First-principles data

r2SCAN with HSE06 band edges predicts that a S(P) center in rhombohedral Cu4SnP10 (copper tin phosphide) in #160 (crystallographic site 9b, atomic coordinates (0.16, 0.84, 0.83)) has a (+/0) defect level above the top of the valence band of 1.03 eV and a (+/0) defect level below the bottom of the conduction band of 0.01 eV.
HSE06 gives a Ce(Li) center in triclinic Rb2Li2SiO4 in #2 a (3+/2+) defect level above the top of the valence band of 0.16 eV, a (3+/2+) defect level below the bottom of the conduction band of 5.57 eV, a (2+/+) defect level above the top of the valence band of 4.15 eV, a (2+/+) defect level below the bottom of the conduction band of 1.58 eV, a (+/0) defect level above the top of the valence band of 5.09 eV and a (+/0) defect level below the bottom of the conduction band of 0.64 eV.
HSE06 predicts that an O(i) center in thoreaulite (SnTa2O6) (remark: further charges may be stable) has a (0/2−) defect level above the top of the valence band of 1.64 eV and a (0/2−) defect level below the bottom of the conduction band of 1.39 eV.
HSE06 gives a S(P) center in tetragonal CdP2 (cadmium diphosphide) in #98 a (+/0) defect level above the top of the valence band of 1.35 eV and a (+/0) defect level below the bottom of the conduction band of 0.02 eV.
r2SCAN with HSE06 band edges predicts that interstitial H in Cu3NbSe2S2 in Cmm2 has a (+/0) defect level above the top of the valence band of 1.25 eV, a (+/0) defect level below the bottom of the conduction band of 1.07 eV, a (0/−) defect level above the top of the valence band of 1.46 eV and a (0/−) defect level below the bottom of the conduction band of 0.86 eV.
r2SCAN with HSE06 band edges predicts that a Cu(Zn) center in 10H-zinc sulfide in #186 (on the 2b lattice site, (x, y, z) = (1/3, 2/3, 0.4)) has a (0/−) defect level above the top of the valence band of 1.20 eV and a (0/−) defect level below the bottom of the conduction band of 2.19 eV. In the lab, ZnS (phase not stated) shows a defect level above the valence band of 1250 meV, or 1.25 eV (for Cu, acceptor). In the lab, ZnS (zinc blende, F-43m) shows a defect level above the valence band of 1.2 eV (for Cu, acceptor).
r2SCAN predicts that the C(O)-S(O) associate in alpha-quartz silica (remark: C_O–S_O(-1) has rearranged away from the named sites; C_O–S_O(-2) has rearranged away from the named sites) has a (−/2−) defect level above the top of the valence band of 4.30 eV.
HSE06 gives a Va(B) center in rhombohedral Ba2MgB6O12 in #148 a (2−/3−) defect level above the top of the valence band of 4.93 eV and a (2−/3−) defect level below the bottom of the conduction band of 2.26 eV.
r2SCAN with HSE06 band edges predicts that Sn on Al's site in Al7BN8 in Cm (site 4b at 0.34 0.24 0.17) has a (+/0) defect level above the top of the valence band of 3.88 eV, a (+/0) defect level below the bottom of the conduction band of 1.20 eV, a (0/−) defect level above the top of the valence band of 4.06 eV and a (0/−) defect level below the bottom of the conduction band of 1.03 eV.
HSE06 predicts that Sn on Bi's site in Bi7Ta3O18 in P1 (site 1a at 0.9 0.7 0.41) has a (+/−) defect level above the top of the valence band of 1.69 eV and a (+/−) defect level below the bottom of the conduction band of 1.98 eV.
HSE06 gives interstitial H in La3BO3N2 in Pnma a (+/−) defect level above the top of the valence band of 2.03 eV and a (+/−) defect level below the bottom of the conduction band of 0.12 eV.
HSE06 predicts that Cl on Se's site in InSbSe in Cm (site 2a at 0.89 0 0.22) has a (+/−) defect level above the top of the valence band of 1.35 eV and a (+/−) defect level below the bottom of the conduction band of 0.16 eV.
HSE06 gives C on Al's site next to C on Al's site in alpha-Al2O3 in R-3c (remark: the host may rearrange around C_Al–C_Al(0); C_Al–C_Al(0) may not be converged) a (2+/0) defect level above the top of the valence band of 2.81 eV, a (2+/0) defect level below the bottom of the conduction band of 5.30 eV, a (0/2−) defect level above the top of the valence band of 5.39 eV and a (0/2−) defect level below the bottom of the conduction band of 2.72 eV.
r2SCAN with HSE06 band edges predicts that a Si(P) center in tetragonal BeSiP2 in #122 has a (0/−) defect level above the top of the valence band of 0.86 eV and a (0/−) defect level below the bottom of the conduction band of 1.01 eV.
DD-RSH-CAM predicts that an Al(i) center in 2H-molybdenum disulfide (remark: further charges may be stable) has a (3+/2+) defect level above the top of the valence band of 0.11 eV, a (3+/2+) defect level below the bottom of the conduction band of 1.36 eV, a (2+/+) defect level above the top of the valence band of 0.42 eV, a (2+/+) defect level below the bottom of the conduction band of 1.06 eV, a (+/0) defect level above the top of the valence band of 1.38 eV and a (+/0) defect level below the bottom of the conduction band of 0.09 eV.
HSE06 gives a F(O) center in orthorhombic RbOH·H2O in #36 (on the 4a site, fractional coordinates 0, 0.16, 0.49) a (+/−) defect level above the top of the valence band of 4.21 eV and a (+/−) defect level below the bottom of the conduction band of 1.93 eV.
r2SCAN+rVV10 with HSE06 band edges predicts that a K(Ba) center in orthorhombic Ba2AsSe3Br in #62 (direct coordinates 0.13 0.25 0.14, Wyckoff symbol 4c) (remark: further charges may be stable) has a (0/−) defect level above the top of the valence band of 0.47 eV and a (0/−) defect level below the bottom of the conduction band of 2.12 eV.
HSE06 predicts that interstitial Se in cinnabar-type HgSe in P3221 (remark: further charges may be stable) has a (2+/0) defect level above the top of the valence band of 0.42 eV and a (2+/0) defect level below the bottom of the conduction band of 1.00 eV.
r2SCAN with HSE06 band edges predicts that Cu vacancy in Cu2ZnSiS4 in Pmn21 has a (0/−) defect level above the top of the valence band of 0.16 eV and a (0/−) defect level below the bottom of the conduction band of 2.51 eV.
r2SCAN predicts that the Va(C)-H(i) associate in 3C-silicon carbide (remark: the atom fills the vacancy) has a (3+/+) defect level above the top of the valence band of 0.50 eV.
HSE06 gives a Va(P) center in monoclinic Pb4O(BO3)(PO4) in #14 a (0/−) defect level above the top of the valence band of 1.61 eV, a (0/−) defect level below the bottom of the conduction band of 2.30 eV, a (−/4−) defect level above the top of the valence band of 1.92 eV, a (−/4−) defect level below the bottom of the conduction band of 1.99 eV, a (4−/5−) defect level above the top of the valence band of 1.98 eV and a (4−/5−) defect level below the bottom of the conduction band of 1.93 eV.
r2SCAN with HSE06 band edges predicts that a Mg(Cu) center in monoclinic YCuTeS in #14 has a (+/0) defect level above the top of the valence band of 1.12 eV and a (+/0) defect level below the bottom of the conduction band of 0.01 eV.
HSE06 predicts that an I(Se) center in hexagonal Te2Se in #186 has a (+/0) defect level above the top of the valence band of 0.80 eV and a (+/0) defect level below the bottom of the conduction band of 0.00 eV.
HSE06 gives an Al(Mg) center in forsterite (magnesium orthosilicate) in #62 (direct coordinates 0.22 0.25 0.49, Wyckoff symbol 4c) a (+/0) defect level above the top of the valence band of 6.58 eV and a (+/0) defect level below the bottom of the conduction band of 0.12 eV.
HSE06 gives a Va(O) center in double perovskite Sr2InNbO6 in #14 (on the 4e position, fractional coordinates 0.26, 0.73, 0.46) (remark: further charges may be stable) a (2+/0) defect level above the top of the valence band of 3.20 eV, a (2+/0) defect level below the bottom of the conduction band of 2.07 eV, a (0/−) defect level above the top of the valence band of 4.38 eV and a (0/−) defect level below the bottom of the conduction band of 0.90 eV.
HSE06 predicts that the S(O)-Va(O) associate in monoclinic hafnium oxide (remark: a level of S_O–v_O may be missing) has a (0/2−) defect level above the top of the valence band of 5.35 eV and a (0/2−) defect level below the bottom of the conduction band of 0.33 eV.
r2SCAN+rVV10 with HSE06 band edges predicts that a Va(Sb) center in orthorhombic SrCaMgSbAs in #36 has a (2+/+) defect level above the top of the valence band of 0.45 eV, a (2+/+) defect level below the bottom of the conduction band of 1.11 eV, a (+/0) defect level above the top of the valence band of 1.42 eV and a (+/0) defect level below the bottom of the conduction band of 0.14 eV.
HSE06 predicts that a B(Ge) center in monoclinic Sr2GaGeN in #11 (remark: further charges may be stable) has a (0/−) defect level above the top of the valence band of 0.10 eV and a (0/−) defect level below the bottom of the conduction band of 0.39 eV.
r2SCAN+rVV10 with HSE06 band edges predicts that interstitial H in BiSe2 in C2/m has a (+/−) defect level above the top of the valence band of 0.57 eV and a (+/−) defect level below the bottom of the conduction band of 0.46 eV.
r2SCAN with HSE06 band edges gives a H(i) center in orthorhombic Ba5Si2N6 in #19 (remark: further charges may be stable) a (+/−) defect level above the top of the valence band of 1.58 eV and a (+/−) defect level below the bottom of the conduction band of 0.89 eV.
r2SCAN with HSE06 band edges gives an O(N) center in monoclinic Ca4GeN4 in #14 (on the 4e position, fractional coordinates 0.09, 0.75, 0.51) a (+/0) defect level above the top of the valence band of 2.43 eV and a (+/0) defect level below the bottom of the conduction band of 0.02 eV.
r2SCAN predicts that the F(O)-Va(Zr) associate in monoclinic ordered Hf0.5Zr0.5O2 in #7 (ordered alloy) (remark: the host may rearrange around F_O–v_Zr(0); F_O–v_Zr can rearrange into a lower defect) has a (0/−) defect level above the top of the valence band of 0.93 eV.